DFT results

compound, space group, case, theory, remark, energy to exchange two nearby atoms [eV]
Y-Mg-In compound YMgIn, "P-62m, No. 189", "In_Mg + Mg_In antisite pair, charge: 0", DFT-r2SCAN, -, 0.83
EuSnP (europium tin phosphide), "P4/nmm, No. 129", "Eu_Sn + Sn_Eu antisite pair, charge: 0", r2SCAN+rVV10, -, 2.63
alpha-YSF, P4/nmm, "F and S on each other's sites, charge: 0", DFT-r2SCAN, -, 2.23
Ca2RuO4 (calcium ruthenium oxide), "Pbca, No. 61", "Ca_Ru + Ru_Ca antisite pair, charge: 0", DFT-r2SCAN, -, 2.34
Fe3N (iron nitride), "C2221, No. 20", "Fe_N + N_Fe antisite pair, charge: 0", DFT-r2SCAN, "ends as another defect, in which an exchanged atom lies far from the site that it was given", 3.80
Hf-Rh-Pd-Au compound HfRhPdAu, "Pmmm, No. 47", "Pd_Rh + Rh_Pd antisite pair, charge: 0", DFT-r2SCAN, -, 0.05
ordered Ga0.5Al0.5N, "I-42d, No. 122", "Al_Ga + Ga_Al antisite pair, charge: 0", DFT-r2SCAN, -, 0.03
B2 CoTi, "Pm-3m, No. 221", "Co_Ti + Ti_Co antisite pair, charge: 0", DFT-r2SCAN, -, 2.43
Sc7SiS5, "Cmcm, No. 63", "Sc_Si + Si_Sc antisite pair, charge: 0", DFT-r2SCAN, -, 4.63
IrVO5 (iridium vanadium oxide), "C2/c, No. 15", "Ir–V antisite pair, charge: 0", DFT-r2SCAN, -, 1.63
IrGe (iridium germanide), "Pnma, No. 62", "Ge_Ir + Ir_Ge antisite pair, charge: 0", DFT-r2SCAN, -, 2.89
Sc2Zr2N3, C2/m, "Sc and Zr on each other's sites, charge: 0", DFT-r2SCAN, -, -0.24
ordered CdSn0.5Ge0.5P2, "I-4, No. 82", "Ge_Sn + Sn_Ge antisite pair, charge: 0", DFT-r2SCAN, -, 0.09
alpha-PbO, "P4/nmm, No. 129", "O_Pb + Pb_O antisite pair, charge: 0", r2SCAN+rVV10, "ends as another defect, in which an exchanged atom lies far from the site that it was given", 6.25
Ti7SiN8, "Fm-3m, No. 225", "Si_Ti + Ti_Si antisite pair, charge: 0", DFT-r2SCAN, -, -1.24
ordered ZnSn0.5Si0.5P2, "I-4, No. 82", "Si_Sn + Sn_Si antisite pair, charge: 0", DFT-r2SCAN, -, 0.18